bare W(110), reaction MoO2Br2 → MoO2Br* + Br* at a full inhibitor layer of bis(dimethylamino)dimethylsilane (bound by SiMe2(NMe2)2 → SiC4H12N* + C2H6N*; 1.3 per nm²), 1.48 nm² cell; optB88-vdW//r2SCAN+rVV10 (remark: not checked against measurements; other bonds change too; the inhibitors move aside, over an unknown barrier); reaction energy (from the separated reactants to the adsorbed products): -3.91 eV
amorphous SiO2 with 4.1 OH per nm², reaction O-H* + Ru(tmm)(CO)3 → O-Ru(CO)3(tmm·H)* (Ru(tmm)(CO)3 = tricarbonyl(trimethylenemethane)ruthenium) at a full inhibitor layer of benzoic acid (bound by PhCOOH + OH* → C7H5O2* + H2O; 3.4 per nm²), 1.45 nm² cell, gas at 10 Pa; transition-state theory on r2SCAN+rVV10 (remark: not checked against measurements; from a constrained structure, not a true saddle; one patch of a glass that a learned potential made; other bonds change too; the slab has a lower form; with estimated vibrations); log10 of the prefactor of the reaction from the adsorbed state in s⁻¹ (250 °C): 11.9; log10 of the rate constant of the reaction from the adsorbed state in s⁻¹ (250 °C): -16.9
clean Ru(0001), reaction C8H17S* → C8H16 + SH* at a full inhibitor layer of 1-octanethiol (bound by OctSH → C8H17S* + ½ H2; 5.7 per nm²), lateral cell area: 1.57 nm²; rev-vdW-DF2//r2SCAN+rVV10 (remark: r2SCAN+rVV10 missed its lab check on layers' densities and losses); activation barrier: 1.53 eV; reaction energy (to the adsorbed products): 1.18 eV; reaction energy (to the separated products): 2.28 eV; desorption energy of the gaseous product: 1.10 eV
TiN(111), with a full layer of O in the places of the next N, and H on one O in three, reaction C6H11O* + H* → C6H12O at a full inhibitor layer of 3-hexyne (bound by hexyne + H* → C6H11*; 3.1 per nm²), 1.62 nm² cell; transition-state theory on r2SCAN+rVV10 (remark: this method missed its lab check on layers' densities and losses); log10 of the rate constant of desorption of the gaseous product in s⁻¹ (250 °C): 10.8